Simulation summary

## rock-salt TiN [Fm-3m], -2% uniaxial strain along [001]
MEAM (force field) results
ΔE vs. the undeformed cell: 7.762 meV per atom
uniaxial stress (+ tensile, − compressive): -13.44 GPa

## Hf2ZrSe6 [P-3m1], -3% biaxial strain in the (0001) plane
PET-OMAD-S+D3(BJ) (machine-learned potential) results
ΔE vs. the undeformed cell: 15.65 meV per atom
mean biaxial stress (tension positive): -3.821 GPa

## zinc-blende ZnS, +2% uniaxial strain along [111]
MACE-MPA-0 (machine-learned potential) results
ΔE vs. the undeformed cell: 2.869 meV per atom
uniaxial stress (+ tensile, − compressive): 2.281 GPa

## SnOS [P213], +1% uniaxial strain along [110]
LDA results
ΔE vs. the undeformed cell: 0.230 meV per atom
uniaxial stress (+ tensile, − compressive): 0.492 GPa

## Ga2NAs [Cm], -1% biaxial strain in the (001) plane
MACE-MPA-0 (machine-learned potential) results
ΔE vs. the undeformed cell: 0.998 meV per atom
mean biaxial stress (tension positive): -0.929 GPa

## SiSn [Cm], +2% biaxial strain in the (001) plane
MACE-MPA-0+D3(BJ) (machine-learned potential) results
ΔE vs. the undeformed cell: 5.442 meV per atom
mean biaxial stress (tension positive): 1.613 GPa

## delafossite CuTaN2 [R-3m], +1.6% biaxial strain in the (10-10) plane
PET-OMAD-S (machine-learned potential) results
ΔE vs. the undeformed cell: 8.559 meV per atom
mean biaxial stress (tension positive): 6.873 GPa

## molybdenum diselenide (MoSe2), freestanding sheet, +2.4% uniaxial strain in its plane, at right angles to a shortest lattice vector
Stillinger-Weber (force field) results
ΔE vs. the undeformed cell: 5.738 meV per atom
uniaxial stress as force per unit width (positive for tension): 2.400 N/m

## CoAg2Al3 [P3m1], -1% uniaxial strain along [1-100]
EAM (force field) results
remark: doubtful: it relaxed to a cell whose proportions differ from the given one's by over 8%
ΔE vs. the undeformed cell: 0.590 meV per atom
uniaxial stress (+ tensile, − compressive): -1.200 GPa

## WMoSe4 [P-6m2], +1.5% biaxial strain in the (0001) plane, other dimensions held
LDA results
ΔE vs. the undeformed cell: 6.032 meV per atom
mean biaxial stress (tension positive): 3.494 GPa

## CrCo2Al [Fm-3m], +1.5% biaxial strain in the (111) plane
PBEsol results
remark: doubtful
ΔE vs. the undeformed cell: 7.231 meV per atom

## Sc5Al2N7 [C2/m], -1.5% biaxial strain in the (001) plane
PET-OMat-S (machine-learned potential) results
ΔE vs. the undeformed cell: 7.028 meV per atom
mean biaxial stress (tension positive): -7.175 GPa